rev-vdW-DF2 predicts that MoO2(acac)2 adsorbed on Mo(110) precovered with 3.4 C2H5 per nm² (1.75 nm² cell, acac: acetylacetonate) has a longest carbon-oxygen bond length in the adsorbate of 1.42 angstrom and a d(C–H) in the adsorbate of 1.15 angstrom. rev-vdW-DF2 predicts that Ti(CH3CH(CH3)OH)(CH3CH(CH3)O)3(NH2) adsorbed on N/Ti-terminated TiN(100) has a longest carbon-oxygen bond length in the adsorbate of 1.44 angstrom and a d(Ti–N) in the adsorbate of 2.16 angstrom.